Computed values

Calculations on the barium zirconium ruthenium oxide Ba<sub>3</sub>ZrRu<sub>2</sub>O<sub>9</sub> (P-3m1, no. 164) with MACE-MPA-0 (machine-learned potential) yield a lowest optical phonon at the zone centre (negative if imaginary) of 94.15 cm⁻¹.
With SevenNet-l3i5 (machine-learned potential), we obtain for delafossite CrCuO<sub>2</sub> (remark: not the ground state) a lowest optical phonon at the zone centre (negative if imaginary) of 125.7 cm⁻¹.
With DFT (PBE), we obtain for O<sub>6</sub>TeW (R-3, no. 148) a lowest optical phonon at the zone centre (negative if imaginary) of 166.8 cm⁻¹, a mean electronic relative permittivity of 6.072 and a long-wavelength refractive index (mean over directions) of 2.464.
Calculations on the cesium potassium chloride CsKCl<sub>2</sub> (R-3m, no. 166) (at 4 GPa) with DFT (PBEsol) yield a lowest optical phonon at the zone centre (negative if imaginary) of 91.43 cm⁻¹, a mean electronic relative permittivity of 2.710, a long-wavelength refractive index (mean over directions) of 1.646 and a birefringence (extraordinary less ordinary index) of 0.012.
With PET-MAD-S 1.6 (machine-learned potential), we obtain for Pb4Ga (I4/mmm) a lowest optical phonon at the zone centre (negative if imaginary) of 21.30 cm⁻¹.
With r²SCAN+rVV10, we obtain for TaTe2 (P63/mmc) a lowest optical phonon at the zone centre (negative if imaginary) of 20.85 cm⁻¹.
With SevenNet-0 (machine-learned potential), we obtain for Hf<sub>2</sub>OP<sub>2</sub>Ti (I4/mmm, no. 139) a lowest optical phonon at the zone centre (negative if imaginary) of 57.08 cm⁻¹.
Calculations on cuprite (Cu<sub>2</sub>O) (+2.4% biaxial strain in the (110) plane, other dimensions held) with DFT (PBEsol) yield a lowest optical phonon at the zone centre (negative if imaginary) of 69.27 cm⁻¹.
Calculations on Al<sub>2</sub>SSe (P6<sub>3</sub>mc, no. 186) with PET-MAD-S 1.6+D3(BJ) (machine-learned potential) yield a lowest optical phonon at the zone centre (negative if imaginary) of 22.69 cm⁻¹.
With PET-OMat-S (machine-learned potential), we obtain for the tin silicide SnSi<sub>5</sub> (Imm2, no. 44) a lowest optical phonon at the zone centre (negative if imaginary) of 93.80 cm⁻¹.
Calculations on the strontium chromium molybdenum oxide Sr<sub>2</sub>CrMoO<sub>8</sub> (I-4m2, no. 119) with MACE-MPA-0 (machine-learned potential) yield a lowest optical phonon at the zone centre (negative if imaginary) of 73.98 cm⁻¹.
Calculations on rutile O<sub>2</sub>Sn (+1.2% shear strain between [001] and [100]) with DFT-LDA yield a lowest optical phonon at the zone centre (negative if imaginary) of 99.97 cm⁻¹.